Computed values

compound & space group & system & method & remark & result & experimental value \\
\hline
cubic BaSnO3 & Pm-3m & - & r²SCAN's bands fitted to HSE06's (with spin-orbit coupling) & - & E$_g$ used (HSE06+SOC) 2.64 eV & - \\
Mn$_2$OF$_3$ & No. 74 & - & r²SCAN+U & without scattering by spins & κ$_{ph}$,a (300 K, r2SCAN+U BTE) 7.33 W m-1 K-1; r2SCAN+U phonon thermal conductivity in the b direction at 300 K from the Boltzmann transport equation 5.30 W m-1 K-1; c-axis lattice thermal conductivity at 300 K from the Boltzmann transport equation with r2SCAN+U 4.54 W m-1 K-1; largest principal value of the r2SCAN+U BTE lattice thermal conductivity tensor at 300 K 7.33 W m-1 K-1; average lattice thermal conductivity of the isotopically pure crystal at 300 K (BTE, r2SCAN+U) 5.73 W m-1 K-1 & - \\
Be$_2$Ge$_2$As$_3$P & No. 5 & - & PBEsol, with the gap widened to HSE06's & - & high-frequency dielectric constant with the band gap corrected to the HSE06 value 10.5; static dielectric constant ε$_0$ with a scissor correction to the HSE06 gap 11.7 & - \\
phoenicochroite (Pb$_2$CrO$_5$) & - & (110)-oriented surface, spin-unpolarized & DFT-r2SCAN & - & E$_{surf}$ 0.30 J/m² & - \\
KAlF4 & P4/mbm & - & DFT-HSE06 & - & calculated band gap 9.66 eV & - \\
Ag2TeI4 & I4/m & - & r²SCAN+rVV10 & - & formation enthalpy -0.18 eV atom⁻¹ & - \\
SiTeS(10$\bar{1}$) surface & No. 12 & - & DFT-r2SCAN & - & E$_{surf}$ 0.04 J/m² & - \\
ScReAl & Imma & (010) surface & DFT-r2SCAN & - & E$_{surf}$ 2.11 J/m² & - \\
lithium niobate-type ZnGeO$_3$ & - & - & a model fitted to full electron-phonon transport (PBEsol, on bands fitted to HSE06's) & - & maximum n-type power factor (direction-averaged, from a model fitted to full matrix elements) 4.2 μW/(cm K²) & - \\
chalcopyrite AgGaS$_2$ & - & - & DFT-r2SCAN & - & volumetric mass density 4.66 g/cm3; formation energy ΔE$_{cp}$ relative to the most competing phases -71 meV/atom; cohesive energy per atom 3.52 eV atom⁻¹ & density = 4.701 g/cm³ (tetragonal, single crystal) \\
K$_8$As$_2$Te & No. 71 & - & r²SCAN+rVV10 & - & formation enthalpy -0.67 eV atom⁻¹ & - \\
rhombohedral HoOF & - & - & DFT-r2SCAN & - & lattice thermal conductivity along the a axis at 300 K from the Boltzmann transport equation with r2SCAN 7.50 W m-1 K-1; b-axis lattice thermal conductivity at 300 K from the Boltzmann transport equation with r2SCAN 7.50 W m-1 K-1; κ$_{ph}$ ∥ c (300 K, BTE, r2SCAN) 5.12 W m-1 K-1; phonon mean free path at 50% cumulative lattice thermal conductivity at 300 K (BTE, r2SCAN) 22.2 nm; direction-averaged phonon thermal conductivity of the isotopically pure crystal at 300 K from the Boltzmann transport equation with r2SCAN 6.71 W m-1 K-1; 4ph scattering rate Γ$_{4ph}$ normalised by the total rate for heat-carrying modes at 300 K (BTE with r2SCAN force constants) 5.0 % & - \\
barium tungsten oxide (Ba$_3$W$_2$O$_9$) & No. 15 & gap: HSE06, wavelength: 589, thickness: 500 & r²SCAN with independent particles and HSE06's gap, at long wavelengths & - & static refractive index in the independent-particle approximation 2.108; static birefringence Δn (IPA) 0.096 & - \\
Li$_2$GaBS$_4$ & No. 82 & - & r²SCAN+rVV10 & - & formation enthalpy -1.05 eV atom⁻¹ & - \\
V2Ru2Ge & R-3m & - & DFT-r2SCAN & - & B$_0$ 253 GPa & - \\
Ag$_3$Au$_2$ intermetallic & No. 2 & (122)-oriented surface & DFT-r2SCAN & - & E$_{surf}$ 0.91 J/m² & - \\